| compound | symmetry | case | theory | remark | highest Γ-point phonon frequency [cm^-1] |
|---|---|---|---|---|---|
| InY3N | Pm-3m | - | SevenNet-l3i5 (machine-learned potential) | without LO-TO splitting | 286 |
| L12 TiPd3 | Pm-3m | +1.2% biaxial strain in the (111) plane | r2SCAN meta-GGA | without LO-TO splitting | 212 |
| TiIr4Ge3 | I4/mmm | - | HISS | without LO-TO splitting | 284 |
| AgLiNaF6 | P-31c | - | SevenNet-l3i5 (machine-learned potential) | without LO-TO splitting | 503 |
| Mn3Mg3Se2Te4 | P3m1 | - | GGA-PBEsol | without LO-TO splitting | 304 |
| AuAgRh8 | P2/m | - | GGA-PBEsol | without LO-TO splitting | 245 |
| AlNi3CuTi | Amm2 | - | MACE-MPA-0 (machine-learned potential) | without LO-TO splitting | 328 |
| Pb5MgSe2Te4 | P3m1 | - | GGA-PBEsol | without LO-TO splitting | 204 |
| RhNiAgIr3 | Amm2 | - | MACE-MPA-0 (machine-learned potential) | without LO-TO splitting | 258 |
| Ag2ZnSiTe3S | P1 | - | GGA-PBEsol | without LO-TO splitting | 434 |
| IrTa9 | C2/m | - | PET-OMat-S (machine-learned potential) | without LO-TO splitting | 174 |
| ZnPdPt2Mg4 | R-3m | - | PET-OMat-S (machine-learned potential) | without LO-TO splitting | 286 |
| Cd5Zn3Sr2 | P-4m2 | - | PET-MAD-S 1.6 (machine-learned potential) | without LO-TO splitting | 182 |
| CuCsSe | Cmcm | - | GGA-PBEsol | without LO-TO splitting | 339 |
| Fe7Ti2 | Fmmm | - | PET-OMat-S (machine-learned potential) | without LO-TO splitting | 408 |
| C3H12GaN | R3m | under 2 GPa | rVV10 | without LO-TO splitting | 3054 |